Mn2Fe3Co6Ge (Immm)
functional: r2SCAN
avg. distance from Fe to its 8 NNs: 2.466 angstrom

ZrV6Fe2 (C2/m)
functional: r2SCAN
avg. distance from Fe to its 8 NNs: 2.554 angstrom